| Compound | Space group | Functional | Remark | Enthalpy of mixing ΔH_mix from the Cmmm end members La2Rh2Au and La2Ir2Au [meV per atom] |
|---|---|---|---|---|
| La4IrRh3Au2 | Cm | r2SCAN+SOC | doubtful: it includes the strain energy of another functional's geometry | 0.823 |